Calculated properties

With rev-vdW-DF2, we obtain for CaMg5Ge2O2 [Imm2] (remark: doubtful: it includes the strain energy of another functional's geometry) an alloy formation enthalpy from the Imma parent compounds Ca$_3$GeO and Mg$_3$GeO of 20.87 meV per atom.
With rev-vdW-DF2, we obtain for Ca$_5$MgGe$_2$O$_2$ [Imm2, no. 44] (remark: doubtful: it includes the strain energy of another functional's geometry) an alloy formation enthalpy from the Imma parent compounds Ca$_3$GeO and Mg$_3$GeO of 8.703 meV per atom.